Simulation summary

We ran DFT-HSE06 on Tc_Al in 2H-AlN (charge +2, spin 1, about C3v symmetry, nucleus: N with 1 Tc at 1.89 Å and 3 Al at 1.95 to 1.97 Å, 1.89 Å from the atom with the most spin, mean of 3 alike) and found that its isotropic hyperfine parameter A_iso of ¹⁴N is -1.07 MHz, its ¹⁴N dipolar HFCC A_dip (A∥ = A_iso + 2A_dip) is -1.74 MHz, its ¹⁴N quadrupole coupling constant e²qQ/h is 1.30 MHz, its asymmetry parameter η is 0.37, its net unpaired spin inside the atomic Voronoi polyhedron is 0.085 electrons and its atomic p spin population ρ_p (PAW sphere) is 0.041 electrons.